Relaxed structures from a DFT study of the aqueous cleavage of the Si-N bond of Si(NH2)3-NHBH2 (a cluster model of SiBN) by water (helped by H3PO4); 3 further explicit waters

They can include metastable forms and fragments. Learned potentials proposed many of the starting structures.

The reactants' complex (1 B, 20 H, 4 N, 8 O, 1 P and 1 Si atoms, singlet), relaxed in B3LYP-D4 in a continuum of water:
35
pbc="F F F"
B 4.337 -1.228 0.055
N 3.196 -0.794 0.755
Si 1.729 -0.116 0.141
N 0.559 -1.507 -0.043
N 0.871 0.878 1.243
N 1.997 0.639 -1.336
O -1.232 -0.34 3.213
O -3.719 1.34 -0.766
P -2.519 0.623 -0.012
O -1.536 1.852 0.296
O -1.798 -0.341 -0.936
O -3.059 0.035 1.26
O -0.631 0.963 -2.992
O -2.963 2.394 -3.071
O 0.127 -2.578 2.525
H 4.373 -1.134 -1.149
H 5.273 -1.689 0.664
H 3.225 -0.905 1.771
H 0.38 -1.997 0.87
H 0.899 -2.214 -0.704
H 0.444 0.438 2.065
H 1.349 1.732 1.535
H 1.213 0.916 -1.932
H 2.842 0.463 -1.873
H -1.943 -0.192 2.533
H -1.674 -0.296 4.073
H -3.463 1.764 -1.644
H -0.629 1.545 0.604
H -0.371 -1.161 -0.397
H -0.516 0.364 -3.744
H -1.025 0.405 -2.268
H -2.779 3.343 -2.992
H -2.075 1.961 -3.155
H -0.42 -1.818 2.854
H -0.462 -3.347 2.555

The products' complex (1 B, 20 H, 4 N, 8 O, 1 P and 1 Si atoms, singlet), relaxed in B3LYP-D4 in a continuum of water:
35
pbc="F F F"
B 1.484 0.522 3.477
N 1.383 1.669 2.701
Si 0.658 -1.402 -0.465
N -0.591 -2.927 -0.652
N -0.319 -0.557 -1.912
N 1.807 0.18 -0.339
O 1.665 -2.104 -1.686
O -0.871 4.249 -0.123
P -0.945 2.815 -0.537
O 0.13 2.282 -1.45
O -2.398 2.517 -1.231
O -1.084 1.905 0.756
O 1.507 -2.212 0.804
O -0.506 -0.599 0.591
O -3.244 -0.181 -1.434
H 2.429 0.381 4.219
H 0.627 -0.329 3.397
H 0.603 1.858 2.072
H -0.82 -3.159 -1.624
H -1.478 -2.775 -0.162
H -0.139 0.461 -1.967
H -1.343 -0.629 -1.796
H 2.695 0.04 -0.825
H 2.029 0.392 0.639
H 2.396 -2.612 -1.309
H 2.065 2.422 2.736
H -0.445 -0.841 1.525
H -2.52 2.979 -2.078
H 1.373 1.038 -0.721
H 1.412 -1.85 1.695
H -0.872 0.914 0.632
H -0.077 -0.96 -2.82
H -0.17 -3.768 -0.248
H -3.009 0.766 -1.331
H -3.431 -0.483 -0.533

An intermediate (1 B, 20 H, 4 N, 8 O, 1 P and 1 Si atoms, singlet), relaxed in B3LYP-D4 in a continuum of water:
35
pbc="F F F"
B 0.747 -0.324 -3.401
N 1.372 -0.237 -2.164
Si 0.739 -0.136 -0.448
N -0.588 1.215 -0.975
N -0.587 -1.508 -0.801
N 1.942 1.359 -0.064
O 1.893 -1.301 0.147
O -0.378 -0.985 3.386
P -1.018 -0.122 2.195
O -2.129 -0.918 1.533
O -1.415 1.212 2.773
O 0.168 0.063 1.192
O -0.112 3.091 1.299
O -3.398 0.304 -0.516
O 1.215 -2.8 2.268
H -0.465 -0.297 -3.48
H 1.4 -0.426 -4.418
H 2.392 -0.27 -2.209
H 2.379 -1.778 -0.54
H -0.546 2.02 -0.331
H -1.102 -1.374 -1.676
H -1.28 -1.555 -0.033
H 1.478 2.088 0.496
H 2.321 1.811 -0.9
H -3.932 1.045 -0.194
H 0.189 -1.735 3.035
H 0.732 -3.573 1.939
H -1.57 0.892 -0.934
H -0.135 -2.423 -0.867
H -0.451 3.982 1.468
H 2.742 1.028 0.482
H -3.027 -0.123 0.3
H -0.616 2.486 1.904
H 1.478 -2.287 1.453
H -0.438 1.576 -1.92

An intermediate (1 B, 20 H, 4 N, 8 O, 1 P and 1 Si atoms, singlet), relaxed in B3LYP-D4 in a continuum of water:
35
pbc="F F F"
B -0.892 -3.322 -1.579
N -1.313 -2.057 -1.151
Si -0.41 -0.587 -0.841
N -0.927 0.895 -1.613
N 0.89 -0.607 0.334
N 0.896 -0.867 -2.256
O -1.598 -1.707 2.627
O 1.682 1.913 0.834
P 0.396 2.851 1.051
O 0.814 4.105 1.738
O -0.687 2.003 1.705
O -0.083 3.219 -0.431
O -1.619 -0.131 0.551
O 2.519 1.562 -1.957
O -0.111 0.274 3.735
H 0.267 -3.523 -1.86
H -1.694 -4.223 -1.66
H -2.3 -1.992 -0.901
H 1.418 0.938 0.667
H -1.914 1.119 -1.487
H -0.373 2.387 -0.93
H 1.747 -1.098 0.082
H 0.467 -0.938 -3.184
H 1.457 -1.716 -2.138
H -1.056 -1.06 3.151
H -2.438 -1.791 3.104
H 3.483 1.479 -2.008
H 2.34 1.824 -1.032
H 1.556 -0.066 -2.279
H 0.841 0.09 3.721
H -1.703 -0.8 1.305
H 0.633 -0.885 1.282
H -0.696 1.023 -2.598
H -1.339 0.739 0.999
H -0.253 0.948 3.022

An intermediate (1 B, 20 H, 4 N, 8 O, 1 P and 1 Si atoms, singlet), relaxed in B3LYP-D4 in a continuum of water:
35
pbc="F F F"
B -2.003 -2.243 2.578
N -1.429 -2.479 1.325
Si -0.638 -1.351 0.225
N 0.923 -2.568 0.095
N -2.143 -0.092 0.315
N -0.854 -1.48 -1.487
O 2.569 1.845 -1.276
O -0.155 2.263 1.217
P -0.488 3.257 0.127
O -1.307 4.446 0.511
O 0.87 3.79 -0.541
O -1.253 2.49 -1.061
O 0.387 -0.245 0.9
O 3.062 0.057 0.677
O 0.263 0.948 -2.536
H -2.423 -3.169 3.234
H -2.076 -1.115 3.011
H -1.373 -3.461 1.05
H 0.694 -3.511 -0.235
H 1.372 -2.681 1.009
H -1.981 0.772 -0.223
H -3.014 -0.507 -0.031
H -0.421 -2.245 -2.003
H 0.002 0.057 -2.195
H 1.151 1.141 -2.159
H -0.664 1.907 -1.646
H 3.374 2.099 -1.752
H -2.332 0.202 1.277
H 1.53 3.078 -0.773
H 0.124 0.722 1.009
H 2.854 1.225 -0.551
H 2.099 -0.11 0.839
H 3.399 0.433 1.504
H 1.645 -2.205 -0.537
H -1.763 -1.272 -1.899

An intermediate (1 B, 20 H, 4 N, 8 O, 1 P and 1 Si atoms, singlet), relaxed in B3LYP-D4 in a continuum of water:
35
pbc="F F F"
B -2.022 0.719 1.948
N -1.112 0.312 0.97
Si -1.058 0.783 -0.711
N 0.666 0.917 -1.38
N -2.369 1.102 -1.727
N -0.91 2.668 -0.204
O -1.145 -2.935 0.456
O 3.321 -1.786 2.032
P 2.142 -1.473 0.94
O 0.867 -1.784 1.711
O 2.269 0.011 0.569
O 2.38 -2.38 -0.261
O 1.052 -1.871 -2.457
O 1.474 2.406 1.568
O -1.023 -0.999 -1.241
H -2.853 1.564 1.697
H -1.982 0.222 3.05
H -0.452 -0.426 1.254
H 1.362 0.553 -0.647
H 0.963 1.867 -1.624
H -2.844 0.369 -2.244
H -2.82 2.008 -1.812
H -1.734 2.982 0.319
H -0.794 3.322 -0.986
H -1.899 -2.945 1.065
H -0.367 -2.598 0.994
H -0.255 -1.37 -1.808
H -0.098 2.781 0.432
H 0.825 0.346 -2.219
H 0.923 -2.692 -2.954
H 1.598 -2.11 -1.639
H 1.777 1.493 1.327
H 1.104 2.316 2.458
H -1.195 -1.73 -0.547
H 4.21 -1.643 1.671

An intermediate (1 B, 20 H, 4 N, 8 O, 1 P and 1 Si atoms, singlet), relaxed in B3LYP-D4 in a continuum of water:
35
pbc="F F F"
B -1.588 -1.249 3.236
N -0.961 -0.29 2.45
Si 0.025 -0.448 0.911
N -1.173 0.79 0.007
N 1.313 -1.597 1.883
N 1.129 1.091 1.473
O 1.084 -0.449 -0.482
O 2.154 3.924 -2.409
P 1.309 2.794 -1.916
O 0.535 2.991 -0.63
O 2.242 1.501 -1.759
O 0.29 2.424 -3.105
O -1.312 0.263 -2.937
O -0.446 -2.232 -2.295
O -0.815 -1.839 0.308
H -1.513 -2.426 2.945
H -2.218 -0.926 4.221
H -1.096 0.667 2.778
H -2.036 0.958 0.527
H -1.443 0.425 -0.916
H 1.66 -1.195 2.759
H 2.129 -1.823 1.308
H 1.019 1.89 0.819
H 2.127 0.861 1.456
H -1.487 -2.208 0.897
H 0.873 -1.115 -1.155
H 0.872 -2.487 2.132
H -0.734 1.707 -0.196
H 0.929 1.439 2.414
H -0.732 -2.279 -1.346
H -1.017 -0.677 -2.848
H -0.637 -3.095 -2.69
H -2.014 0.262 -3.604
H 1.798 0.742 -1.258
H -0.264 1.606 -2.979

An intermediate (1 B, 20 H, 4 N, 8 O, 1 P and 1 Si atoms, singlet), relaxed in B3LYP-D4 in a continuum of water:
35
pbc="F F F"
B 1.093 0.596 -2.606
N -0.162 0.314 -1.937
Si -0.443 -1.52 -0.857
N 0.499 -2.419 -2.31
N -1.294 -0.53 0.546
N 1.237 -1.067 -0.023
O -0.575 -3.02 -0.066
O 0.107 3.418 2.128
P 0.479 2.573 0.924
O -0.722 2.158 0.068
O 1.386 3.588 0.008
O 1.364 1.369 1.261
O -1.27 2.095 4.028
O 0.145 -0.198 3.161
O -1.879 -1.583 -1.781
H 1.973 1.122 -1.98
H 1.242 0.259 -3.751
H -0.377 1.052 -1.222
H 0.168 -3.39 -2.328
H 1.522 -2.477 -2.252
H -1.254 0.507 0.418
H -2.282 -0.791 0.595
H 1.404 -1.707 0.761
H 2.067 -1.154 -0.617
H -2.448 -2.324 -1.528
H -0.628 -3.026 0.9
H -0.892 -0.684 1.488
H 0.278 -2.033 -3.233
H 1.279 -0.096 0.39
H -0.441 0.473 3.574
H -2.205 2.133 3.78
H 0.677 0.35 2.532
H -0.795 2.616 3.321
H 1.696 3.162 -0.808
H -0.948 0.231 -2.586

An intermediate (1 B, 20 H, 4 N, 8 O, 1 P and 1 Si atoms, singlet), relaxed in B3LYP-D4 in a continuum of water:
35
pbc="F F F"
B 3.891 -1.084 1.628
N 2.483 -1.081 1.591
Si 1.297 -0.976 0.315
N 2.617 -1.305 -1.086
N -0.108 -0.572 1.585
N 1.002 0.674 -0.442
O -0.818 2.757 0.718
O -3.428 1.41 -1.837
P -2.432 0.273 -1.242
O -2.24 0.576 0.254
O -1.103 0.397 -1.997
O -3.152 -1.043 -1.482
O 0.476 -2.251 -0.299
O -2.077 -2.832 0.188
O -2.232 3.834 -1.405
H 4.553 -1.017 0.625
H 4.44 -1.147 2.703
H 2.07 -1.122 2.523
H 2.167 -1.292 -2.008
H 3.028 -2.239 -0.987
H 0.143 0.161 2.258
H -0.368 -1.393 2.142
H 1.789 1.062 -0.971
H 0.16 0.584 -1.135
H -1.407 1.951 0.62
H -0.995 3.107 1.604
H -2.538 -2.212 -0.451
H -0.465 -2.47 -0.048
H 0.703 1.414 0.213
H -1.704 3.593 -0.606
H -2.282 -3.726 -0.123
H -0.983 -0.234 1.107
H 3.402 -0.647 -1.126
H -2.842 4.526 -1.107
H -3.05 2.322 -1.721
